First-principles data

Ta2HfVC3 (space group Cm) by LAK → calculated Eg 0.00 eV
4H-ZnS (space group P63mc, hexagonal), +5.4% shear strain between [0001] and [1-100] by MACE-MPA-0 (machine-learned potential) → strain energy 4.843 meV per atom, stress in shear 1.425 GPa
Ca3ZnO (space group Pm-3m) by optB86b-vdW → enthalpy of formation -1.36 eV per atom
Nb7Cu (space group I4/mmm, tetragonal), +3.6% shear strain between [001] and [100] by BEEF-vdW → calculated Eg 0.00 eV
Zn2CuGaSe4 (space group Pmm2, orthorhombic) by r²SCAN → reflectance at 589 nm 26.89 %, 589 nm refractive index 3.079, extinction coefficient at 589 nm 0.454, 193 nm refractive index 2.229, extinction coefficient at 193 nm 2.373
Pd2Au3CuIn3 (space group P-62m, hexagonal), at 5 GPa by PBEsol → average DOS within approximately ±0.2 eV of the Fermi level 0.303 states/eV per atom
Ca2Ir4CdSi3 (space group P-4m2) by PBEsol → elastic stiffness coefficient c33 230.2 GPa, elastic stiffness coefficient c44 36.32 GPa, polycrystalline Poisson's ratio ν (Hill average) 0.361, polycrystalline P-wave velocity 4.689 km s⁻¹, polycrystalline shear wave velocity 2.187 km s⁻¹, Debye temperature ΘD from the average sound velocity 283.1 K
Y3GaO6 (space group Cmc21, orthorhombic) by LDA (remark: doubtful) → direction-averaged hole mass mh (harmonic mean) 1.847 m₀
Fe6InSi (space group R-3m, rhombohedral) by PET-OMat-S (machine-learned potential) → elastic stiffness coefficient c44 46.12 GPa, polycrystalline Poisson's ratio ν (Hill average) 0.329, polycrystalline P-wave velocity 4.906 km s⁻¹, polycrystalline shear wave velocity 2.478 km s⁻¹, Debye temperature ΘD from the average sound velocity 358.8 K
Sr3As2 (space group Immm, orthorhombic) by r²SCAN → me* 0.19 m₀
CaMgGe (space group P-62m), +0.8% uniaxial strain along [0001] by SOGGA11 → calculated Eg 0.20 eV
LaNiO6Cl (space group P312, trigonal) by BLYP (remark: not the ground state) → largest single-site spin moment (m_max) 0.000 μ_B